When the band of the antisymmetric As-H stretch of AsH2 bonded to Ge (one mode per cell) at the reacting site after the step AsH3(g) → AsH2* + H* (at the two atoms of one dimer (bare Ge and bare Ge)) on otherwise H-covered Si(001)-2×1 (2.4 nm² cell) is calculated with rev-vdW-DF2 (remark: the product may have lower forms), the mean bond distance of the stretching bonds is 1.538 Å.
When the band of the Mo-C stretch of C bonded to Mo and O (mixed with the skeletal bend at C bonded to Mo and O; the higher in wavenumber of 2 such; one mode per cell) at the reacting site after the step Mo(CO)6 → Mo(CO)5* + CO on OH-terminated α-cristobalite SiO<sub>2</sub>(101) with 4.9 single Si-OH groups per nm² (supercell cross-section 1.6 nm²) is calculated with rev-vdW-DF2 (remark: the product may have lower forms), the mean bond distance of the stretching bonds is 1.965 Å.
We ran r²SCAN+rVV10 on the band of the O-H stretch of hydrogen-bonded OH bonded to two Al (the lower in wavenumber of 2 such; one mode per cell) at the reacting site after the step O-H* + Hf(OMe)4 → O-Hf(OMe)3* + MeOH on hydroxylated (0001) surface of α-Al<sub>2</sub>O<sub>3</sub> at a bridging OH coverage of 15.3 nm⁻² (supercell cross-section 1.4 nm²) (remark: the product may have lower forms) and found that its mean bond distance of the stretching bonds is 0.985 Å, its axial component of the bond's Cartesian interatomic force constant is 37.8 eV/Å² and its H···O H-bond distance is 1.69 Å.
When the band of the symmetric N-H stretch of hydrogen-bonded NH2 bonded to two Si (one mode per cell) at the reacting site after the step N-MoF5* + NH3 → N-MoF4(NH2)* + HF (earlier: MoF6 binds at N-H and loses F as HF; one surface proton had also moved) on β-Si3N4(0001) with 6.0 NH2 and 6.0 NH per nm² (1.5 nm² cell) is calculated with PBEsol (remark: the product may have lower forms), the mean bond distance of the stretching bonds is 1.068 Å.